MnCrO4 (Cmcm) / r2SCAN+U / shear modulus: 40 GPa / Young's modulus: 98 GPa
Br₆Cr₂Cs₃I₃ (R3m) / DFT-PBE / volume: 39 Å³ per atom